Simulation summary

Task: estimate the r2SCAN on r2SCAN+rVV10 geometries result for an Al atom (in C2H7AlN; bonded to N and C, and to 2 N of the surface) of the adsorbed product of the step N-AlEt2* + NH3 → N-AlEt(NH2)* + C2H6 (earlier: AlEt3 monomer binds at N-H and loses Et as C2H6) on AlN(10-10) fully covered with Al-NH2 and N-H groups (one NH2 per top Al, one H per top N) (coverage 1.08 per nm²) (remark: the product may have lower forms).
Answer: Bader charge on Al in the ground state 2.37 e, Bader atomic charge q(Al) in the core-hole final state, hole charge counted 2.58 e and adsorbate's uptake of Bader electrons in response to core ionisation (overstates the charge transfer) 0.38

Task: estimate the r2SCAN on r2SCAN+rVV10 geometries result for a surface Al atom (bonded to F and 3 O; 1.6 Å below the adsorbate-free surface's top heavy atom) beside intact adsorbed H2O on amorphous Al2O3 surface at a coverage of 7.2 F atoms per nm² (coverage 0.90 per nm²) (remark: one small patch, and a learned potential made the glass; the surface is metastable, as it has a lower form; a bond of the surface opens).
Answer: Bader charge on Al in the ground state 2.49 e and Bader atomic charge q(Al) in the core-hole final state, hole charge counted 2.95 e